{"formula": "Hf2N4Zr", "sg": "Pnma", "xc": "a calculation of effective masses (r2SCAN on HSE06's structure, without spin-orbit coupling)", "distance from the electrons' edge to the other spin's [eV]": 0.00, "electrons' distance to the next band at their edge [eV]": 0.27, "holes' least distance to the next band, among the states near their edge [eV]": 0.22, "hole mass in the lightest direction [mₑ]": 0.49, "hole mass in the heaviest direction [mₑ]": 1.54, "distance from the holes' edge to the other spin's [eV]": 0.00}
{"formula": "zircon-type O4PSc", "sg": "I4_1/amd", "xc": "a calculation of effective masses (r2SCAN on HSE06's structure, without spin-orbit coupling)", "distance from the electrons' edge to the other spin's [eV]": 0.00, "electrons' distance to the next band at their edge [eV]": 0.08, "holes' least distance to the next band, among the states near their edge [eV]": 0.15, "hole mass in the lightest direction [mₑ]": 1.95, "hole mass in the heaviest direction [mₑ]": 7.69, "distance from the holes' edge to the other spin's [eV]": 0.00}
{"formula": "I4KNbS", "sg": "C2", "xc": "a calculation of effective masses (r2SCAN on HSE06's structure, without spin-orbit coupling)", "distance from the electrons' edge to the other spin's [eV]": 0.00, "electrons' distance to the next band at their edge [eV]": 0.59, "holes' least distance to the next band, among the states near their edge [eV]": 0.17, "hole mass in the lightest direction [mₑ]": 0.66, "hole mass in the heaviest direction [mₑ]": 28.52, "distance from the holes' edge to the other spin's [eV]": 0.00}
{"formula": "C2K2Pd", "sg": "P-3m1", "xc": "a calculation of effective masses (r2SCAN on HSE06's structure, without spin-orbit coupling)", "distance from the electrons' edge to the other spin's [eV]": 0.00, "electrons' distance to the next band at their edge [eV]": 1.52, "holes' least distance to the next band, among the states near their edge [eV]": 0.00, "hole mass in the lightest direction [mₑ]": 0.28, "distance from the holes' edge to the other spin's [eV]": 0.00, "holes' distance to the next band at their edge [eV]": 0.00}